Computed values

## MgCp2 adsorbed on Si0.5Ge0.5(100)-(2×1), with one Cl on each dimer atom, adsorbed without dissociation, 0.82/nm²
r2SCAN+rVV10 results
remark: one random arrangement of the alloy; at best metastable, as a reacted form is lower in r2SCAN+rVV10
net Bader charge on the adsorbate: 0.03 e
vacuum level shift on adsorption: -0.14 eV

## CH3C(C)CH3 adsorbed on Al/Ni-terminated NiAl(110)
rev-vdW-DF2 results
net Bader charge on the adsorbate: -1.00 e
work function change on adsorption (one adsorbate per 0.94 nm²): -0.76 eV
highest harmonic wavenumber of the adsorbate: 3019 cm-1

## CHF3 on Si(100)(2×1) with a single NH2 and a single H on each dimer, the NH2 groups aligned on one side of the row, adsorbed without dissociation, 0.85/nm²
r2SCAN+rVV10 results
net Bader charge on the adsorbate: -0.03 e
vacuum level shift on adsorption: 0.24 eV

## N* on Ru(0001) with 11.8 pre-adsorbed F* per nm², cell cross-section 1.02 nm^2
rev-vdW-DF2 results
net Bader charge on the adsorbate: -0.73 e
work function change on adsorption: 0.46 eV
highest harmonic wavenumber of the adsorbate: 564 cm-1

## Zr(OEt)4 adsorbed on α-cristobalite SiO2(101) with 4.9 single silanols per nm², adsorbed without dissociation, 0.61/nm²
r2SCAN+rVV10 results
net Bader charge on the adsorbate: 0.08 e
vacuum level shift on adsorption: -0.34 eV

## HfCl4 on a GaN(0001) slab with OH on three out of four top Ga atoms and H2O on the others, adsorbed without dissociation, 0.95/nm²
r2SCAN+rVV10 results
remark: the slab has an unscreened polarization field; the surface is metastable, as it has a lower form; a bond of the surface opens
net Bader charge on the adsorbate: -0.07 e
vacuum level shift on adsorption: 1.89 eV

## CoCp2 adsorbed on bare cubic TaN(100), distorted, coverage 0.65 per nm², intact
r2SCAN+rVV10 results
remark: the program warned about an electronic state; partly dissociated, with a bond stretched by over 18%; the thin slab distorts; the surface is metastable, as it has a lower form
net Bader charge on the adsorbate: -1.08 e
work function change on adsorption: -0.08 eV
magnitude of the adsorbate's Hirshfeld spin moment: 0.04 μB

## Mo(CO)2 adsorbed on Mo(110) precovered with 11.4 O per nm², 1.75 nm² cell
rev-vdW-DF2 results
remark: the layer has a lower arrangement that the search missed
net Bader charge on the adsorbate: 0.05 e
work function change on adsorption: -0.29 eV
highest harmonic wavenumber of the adsorbate: 1965 cm-1